First-principles data

crystal & case & functional & remark & shortest distance from the molecule's C to the surface's Mo [Å] & shortest distance from the molecule's O to the surface's Mo [Å] & maximum relative elongation of the molecule's C–O bonds on adsorption [%] & net charge of the adsorbed molecule by Bader charge analysis [e] \\
\hline
pristine Mo(110) & acetic acid adsorbed, surface cell area 1.12 nm² & r2SCAN+rVV10 & the adsorbed molecule has a nearly broken bond & 2.16 & 2.13 & 20 & -1.01 \\